{"compound": "VSn2Se6", "space_group": "R-3", "method": "r2SCAN+D3(BJ)", "remark": "doubtful: the cells may differ in a second way, such as a distortion that only some of them made, so their differences needn't come from the stated change", "density of states within about 0.2 eV of the Fermi level [states/eV per atom]": 0.432}